Calculations on Ba$_{2}$PdSn$_{6}$(10$\bar{1}$0) (P$\bar{3}$m1, trigonal) (17.8-Å-thick slab) with r²SCAN yield a mean distance to the closest neighbouring atom of 2.935 angstrom, a film thickness t from the outermost nuclear positions of 16.01 angstrom and a minimum nearest-neighbour distance of 2.705 angstrom.
With r²SCAN, we obtain for ZrAgAl (P31m) a near-Fermi-level density of states (DOS, window half-width ≈ 0.4 eV) of 0.472 states/eV per atom.
Calculations on BaAlSnH(11$\bar{2}$0) (P3m1, trigonal) (6.9-Å-thick slab) with vdW-DF-cx yield an E$_{vac}$ − E$_{CBM}$ of 3.82 eV.
Calculations on the (11-20) surface of CrTi2ZrN4 (R3m) (7.6 Å film) with HSE06 yield a calculated energy band gap of 0.00 eV.